We ran HSE06 on r2SCAN geometries on an O atom (bonded to 3 In; 3.30 Å from the defect) at an O vacancy holding one H (charge -1; as H on metal; the missing O was bonded to 3 In; nearest metals In at 1.8 Å, In at 2.1 Å, In at 2.7 Å, In at 3.5 Å and In at 3.6 Å) in a-In-Zn-O (cation ratio In:Zn = 2:1) (remark: such values missed their lab check; a learned potential made the glass; it may ionize in a larger cell; metals trap two of the electrons, and in HSE06 such forms are almost never as stable as charge +1) and found that its ¹⁷O quadrupolar coupling constant C_Q is 6.18 MHz.
We ran r2SCAN+rVV10 on the reaction SiH3* + H* → SiH4(g) (recombinative desorption) at two neighbouring top atoms (Ga-SiH3 and Ga-H) on H/GaN(0001), with the reaction site excluded from the H coverage (three out of four top-layer atoms carry H, 1.05 nm² simulation cell) (remark: the surface rearranged as it relaxed) and found that its change in zero-point energy on reaction to the separated products is -0.05 eV.
We ran DFT (r2SCAN) on a Ga atom (bonded to 5 O; 3.69 Å from the defect) at interstitial H (charge -1; as H on metal; nearest metals Zn at 1.7 Å, Zn at 1.7 Å, Ga at 3.1 Å, Ga at 3.2 Å and Ga at 3.4 Å) in a-Ga-Zn-O (cation ratio Ga:Zn = 1:1) (remark: such values missed their lab check; a learned potential made the glass; usually not the lowest form at this charge) and found that its ⁷¹Ga quadrupole coupling constant (C_Q) is -19.2 MHz and its quadrupole asymmetry parameter η is 0.80.
When a bilayer of H-WSTe (S-W-Te from the bottom) midway between AbA BcB and AbA CaC stacking (sites lettered from the bottom, anions in capitals) is calculated with rev-vdW-DF2 (remark: not checked against measurements; rough, as the gap is nearly or fully closed), the electrostatic potential step Δφ across the slab (vacuum above minus below) is 2591.1 mV.
When an O atom (in C6H16HfN2O; bonded to Hf; accepting 2 H bonds from O) of the adsorbed product of the step O-Hf(NEtMe)3* + O → O-HfO(NEtMe)2* + NEtMe (earlier: Hf(NEtMe)4 binds at O-H and loses NEtMe as HNEtMe) on α-cristobalite SiO2(101) surface with 4.9 single silanol groups per nm² (coverage 0.61 × 10¹⁴ cm⁻²) is calculated with r2SCAN ΔSCF on r2SCAN+rVV10 geometries (remark: not checked against measurements; the product may have lower forms), the E_B(O 1s) − E_B(O 1s of O bonded to 2 H in gas-phase H2O) is -5.00 eV, the O 1s CLS in the initial-state approximation, relative to O bonded to 2 H in an isolated H2O molecule is -1.26 eV and the O 1s final-state shift (screening part only) vs. O bonded to 2 H in H2O(g) is -3.74 eV.
When a defect pair of a Sn-for-Ga substitution and a Li-for-Ga substitution (Sn_{Ga}–Li_{Ga}) in β-gallium oxide (charge +1, spin 1, on the Ga site with 4 O at a mean 1.84 Å and the Ga site with 6 O at a mean 2.00 Å, about Cs symmetry, nucleus: Ga with 4 O at 1.81 to 1.89 Å, 1.89 Å from the atom with the most spin, mean of 2 alike) is calculated with r2SCAN on HSE06 geometries (remark: the isotropic part lacks core polarization; in a test radical the isotropic part was over 25% off the all-electron value), the A_iso(⁶⁹Ga) is -41.1 MHz and the anisotropic part (A∥ − a_iso)/2 of the ⁶⁹Ga hyperfine interaction is 0.68 MHz.
When an O atom (bonded to S, and to Ti of the surface; one of 2 alike) of intact adsorbed SO2 on pristine TiN (100) facet (coverage 0.86 × 10¹⁴ cm⁻²) is calculated with r2SCAN+rVV10, the r(O-S) is 1.60 angstrom, the distance from adsorbate O to the bonded surface Ti atom is 2.03 angstrom and the height above the topmost non-hydrogen atom of the adsorbate-free surface is 2.0 angstrom.
When a Zn atom (bonded to 4 O at 1.93 to 2.00 Å) in amorphous In-Ga-Zn oxide (In:Ga:Zn = 5:1:6) (defect-free, quenched sample 5) is calculated with LAK on r2SCAN geometries (remark: such values missed their lab check; a learned potential made the glass), the ⁶⁷Zn quadrupole coupling C_Q (eQV_zz/h) is 9.8 MHz.
We ran PBEsol ΔSCF on r2SCAN+rVV10 geometries on a surface N atom (bonded to 2 Si, and to Hf of the adsorbate; 1.4 Å below the adsorbate-free surface's top heavy atom) beside the adsorbed product of the step Hf-N-H* + TiCl4 → Hf-N-TiCl3* + HCl (earlier: HfCl4 binds at N-H and loses Cl as HCl, then NH3 replaces the grafted group's Cl with NH2, releasing HCl (three times)) on β-Si3N4(0001) (6.0 NH2/nm², 6.0 NH/nm²) (coverage 0.67 × 10¹⁴ cm⁻²) (remark: its lab check passed, but had no case like this; the product may have lower forms) and found that its N 1s core-level binding energy (CLBE, from the surface's pre-adsorption vacuum level, aligned to one measured peak) is 399.95 eV and its N 1s binding energy shift relative to the substrate peak is -0.60 eV.
When an O atom (bonded to 1 In, 1 Ga and 2 Zn; 3.37 Å from the defect) at an O vacancy (charge +2; the missing O was bonded to 1 In, 1 Ga and 1 Zn; nearest metals Zn at 2.3 Å, In at 2.4 Å, Ga at 2.6 Å, In at 3.0 Å and In at 3.2 Å) in In-Ga-Zn oxide (amorphous, 2:3:1 metal atomic ratio) is calculated with DFT (r2SCAN) (remark: not checked against measurements; a learned potential made the glass; includes a lasting rearrangement of the glass; without the cell's charged background, about 0.2 eV higher per unit of positive charge; with the core hole its sign may differ), the ΔE_B(O 1s, initial state) with respect to the pristine-film O average is 0.30 eV and the initial-state O 1s core-level shift (CLS) from the same atom's binding energy in the pristine structure is 0.41 eV.
When a defect pair of a Zn vacancy and an Ag-for-Zn substitution (V_{Zn}–Ag_{Zn}) in zincite (zinc oxide) (M_tot = 0 μ_B at q = -1, M_tot = 1 μ_B at q = -2) is calculated with DD-r2SCAN (remark: a lower electronic state was found; such barriers missed their lab check, and real ones can be far lower), the E_b,n (classical, CC diagram, q = -1 before capture) is 0.51 eV, the Marcus barrier height for electron trapping at the defect with charge -1 is 0.56 eV and the activation barrier for capture of a hole at charge -2, Marcus model is 0.23 eV.
We ran RPBE//r2SCAN+rVV10 on the removal of one surface atom as Nb(g) on N adsorbed on clean Nb(110), coverage 1.1 nm⁻² (in-plane supercell area: 0.92 nm2) (remark: not checked against measurements; an upper bound) and found that its energy of removal at the most favourable site found, using surface ligands where any are needed is 7.93 eV.
When Ga solute at the Σ5(210)[001] STGB in bcc Mo (solute swapped for a Mo atom 0.3 Å from the plane of the boundary, one per 0.89 nm² of boundary area) is calculated with DFT (r2SCAN) (remark: this method missed its lab check), the E_seg relative to a substitutional site in bulk Mo (negative if bound) is -0.69 eV.
We ran PBEsol ΔSCF on HSE06 geometries on an O atom (bonded to 2 Si at 1.63 Å with an angle of 144°; 3.1 Å from the defect's centre; 1.0 Å into the Si from the interface) at a Si dangling bond (backed by three Si, a model of the Pb1 centre) with B in place of the Si (charge -1; spin moment 1 μB; 1.0 Å into the Si from the interface) in a stack of SiO2/Si(001) (remark: atoms' shifts narrowly missed their lab check; one small model of the interface) and found that its initial-state component of the O 1s CLS vs. the same atom in the defect-free cell is -0.65 eV and its core-hole screening contribution to the O 1s shift with respect to the same atom in the absence of the defect is -0.06 eV.
When a defect pair of a Sc-for-Hf substitution and a C-for-O substitution (Sc_{Hf}–C_{O}) in ordered Hf0.5Zr0.5O2 (Pc, #7) (polar orthorhombic phase, Hf and Zr in alternate (001) planes, charge +2, at a 3-fold site of O, C1 symmetry, local vibrational mode: the 2nd highest of 2, mainly a stretch of O-C) is calculated with DFT (r2SCAN) (remark: its lab check passed, but had no case like this), the harmonic frequency ω is 903 1/cm, the harmonic LVM frequency (defect carbon as ¹³C instead of ¹²C) is 881 1/cm and the harmonic vibrational frequency with ¹⁸O substituted for ¹⁶O at an O site 1.42 Å from the defect C atom is 888 1/cm.
We ran PBEsol at r2SCAN's lattice on a defect pair of a C-for-N substitution and an Al-for-Si substitution (C_{N}–Al_{Si}) in sinoite (disilicon dinitride oxide) (charge 0, C1 symmetry, local vibrational mode: the only one, in a phonon gap) (remark: its lab check passed, but had no case like this) and found that its harmonic frequency ω is 845 1/cm.